Task: estimate the hybrid DFT (HSE06) result for Ga-site Ta (Ta_{Ga}) in Ga3AlP4 in P-43m, cubic (ordered phase of the alloy).
Answer: nearest-neighbour Ta–P distance, charge state +2 2.38 Å, magnitude of the Ta displacement from its lattice site for defect charge +2 0.03 Å, nearest-neighbour Ta–P distance, charge state +1 2.41 Å, magnitude of the Ta displacement from its lattice site for defect charge +1 0.02 Å, nearest-neighbour Ta–P distance, charge state 0 2.43 Å and magnitude of the Ta displacement from its lattice site for defect charge 0 0.01 Å

Task: estimate the LAK with a full core hole on r2SCAN geometries result for an O atom (neighbours Ga at 2.00 Å (which has 5 O), In at 2.09 Å (5 O), In at 2.16 Å (6 O), In at 2.44 Å (7 O)) in amorphous In-Ga oxide (In:Ga = 2:1) (defect-free, quenched sample 2, 1 eV broadening, energy scale calibrated to ZnO's measured peak) (remark: not checked against measurements; a learned potential made the glass).
Answer: O K-edge absorption cross section at the 1st of 3 peaks 0.97 Mb, cross section at the 2nd of 3 maxima in the O K-edge NEXAFS 0.76 Mb and absolute height of the 3rd of 3 oxygen K-edge absorption peaks 0.37 Mb

Task: estimate the DFT (r2SCAN) result for a C–Cl defect pair (C_{Al}–Cl_{O}) in α-Al2O3 in R-3c, rhombohedral (charge 0, C1 symmetry, local vibrational mode: the highest of 2).
Answer: fractional contribution of the defect's carbon atom to the kinetic energy of the mode 0.64, fractional contribution to the kinetic energy of the mode from one oxygen atom located 1.38 Å from the defect carbon 0.24, fractional contribution to the kinetic energy of the mode from one oxygen atom located 1.41 Å from the defect carbon 0.07 and polar angle θ of the displacement relative to c (defect C) 43 degrees

Task: estimate the r2SCAN+rVV10 result for an unsupported 8-cation-layer Hf0.5Zr0.5O2 (101) slab cleaved from the centrosymmetric orthorhombic Pbcn phase (Miller indices referred to a 4.9 × 5.7 × 5.2 Å cell, alternating Hf and Zr planes, 3 H2O adsorbed per 41 Å² cell on each surface) (remark: not checked against measurements).
Answer: average bond length of 2-fold coordinated surface O 2.00 Å, average Bader charge of 2-fold coordinated surface O -1.29 e, average bond length of 3-fold coordinated surface O 2.11 Å, average Bader charge of 3-fold coordinated surface O -1.33 e, average M–OH bond length for surface OH coordinated to 1 cation 2.06 Å and net Bader charge averaged over surface OH units each bonded to 1 metal ion -0.69 e

Task: estimate the harmonic transition-state theory on RPBE//rev-vdW-DF2 result for HCHO(ads) → CH2(ads) + O(ads) on MeCp-covered Rh(111) (1.9 MeCp/nm²) (A = 1.57 nm²).
Answer: log10 of the forward rate coefficient in s⁻¹ at 200 °C 2.2, log10 of the forward rate coefficient in s⁻¹ at 300 °C 4.2, log10 of the forward rate coefficient in s⁻¹ at 400 °C 5.5 and log10 of the reverse rate constant in s⁻¹ at 300 °C, per site at unit coverages 1.0

Q: What does HSE06 ΔSCF on r2SCAN geometries give for a N–P defect pair (N_{P}–P_{In}) in zincblende InP (charge 0, atom: P with 3 P at 2.26 Å, part of the defect) (remark: such values missed their lab check, which had only other elements; one k-point can split like atoms by about 0.3 eV)?
A: The P 2p core-electron binding energy shift (ΔCEBE) relative to the pristine lattice is 1.78 eV.

Q: What does harmonic transition-state theory on optB88-vdW//rev-vdW-DF2 give for Al(acac)(CH3)2(ads) → Al(acac)(CH3)(ads) + CH3(ads) on Mo(111) (acac: acetylacetonate) (remark: the same calculation in rev-vdW-DF2 missed its lab check on barriers)?
A: The log10 of the forward rate coefficient in s⁻¹ at 200 °C is 7.3 and the log10 of the reverse rate constant in s⁻¹ at 300 °C, per site at unit coverages is 6.0.

Task: estimate the r2SCAN+rVV10 result for the band of the O-H stretch of weakly hydrogen-bonded OH bonded to Si (one mode per cell) at the reacting site before the step O-Ru(C5H5)* + H2O → O-Ru(OH)* + CpH (earlier: RuCp2 binds at O-H and loses Cp as CpH) on SiO2(101) (α-cristobalite, 4.9 single silanols/nm²) (simulation cell of 1.6 nm²) (remark: not checked against measurements).
Answer: I_IR per cell (E ⊥ surface) 5.4 km/mol

Task: estimate the transition-state theory on RPBE//r2SCAN+rVV10 result for the reaction Sb(CH3)3(g) → Sb(CH3)2* + CH3* (dissociative adsorption; Sb(CH3)2 goes to the Sb atom and CH3 to the Ga atom) at two bonded surface atoms (bare Ga and bare Sb) on clean (110) surface of GaSb (surface supercell of 1.58 nm²) (remark: r2SCAN+rVV10 missed its lab check on barriers; a higher saddle may lie on the way).
Answer: log10 r (r in s⁻¹ per free site), from the gas phase at 1 Torr and 400 °C -11.9, log10 r (r in s⁻¹ per free site), from the gas phase at 1 Torr and 550 °C -9.4 and log10 r (r in s⁻¹ per free site), from the gas phase at 1 Torr and 700 °C -7.7

Task: estimate the RPBE result for a single Na adatom on bare RuAl(110) (remark: the same calculation in r2SCAN+rVV10 missed its lab check on barriers).
Answer: adatom migration barrier for hopping in the most favorable direction 0.075 eV and activation energy for adatom hopping in the second easiest direction 0.125 eV

Q: What does ωB97M-V//r2SCAN+rVV10 give for the reaction O-ZrCl3* + H2O → O-ZrCl2(OH)* + HCl (co-reactant's ligand exchange; following O-H* + ZrCl4 → O-ZrCl3* + HCl; the grafted Zr is bonded to one O and two OH of the surface) on hydroxylated hexagonal La2O3(0001) at a coverage of 10.0 OH per nm² (surface supercell of 1.20 nm²) (remark: not checked against measurements)?
A: The adsorption energy before reaction, E(adsorbed) − E(separated) is -0.89 eV, the reaction energy after desorption of the gaseous product, relative to the separated reactants is 0.61 eV, the ΔE_rxn from the separated reactants to the adsorbed products, prior to desorption is 0.11 eV and the desorption energy of the gaseous product is 0.50 eV.

Task: estimate the r2SCAN+rVV10 result for Zn-site Mo (Mo_{Zn}) in MgZnSe2 in P-4m2, tetragonal (ordered phase of the alloy) (remark: the spin is unsure).
Answer: unpaired electron number in the q = +2 state 2, unpaired electron number in the q = +1 state 3, unpaired electron number in the q = 0 state 4, unpaired electron number in the q = -1 state 5, Mo site-projected magnetic moment inside the PAW augmentation sphere, defect charge +2 1.68 μ_B and Mo site-projected magnetic moment inside the PAW augmentation sphere, defect charge +1 2.44 μ_B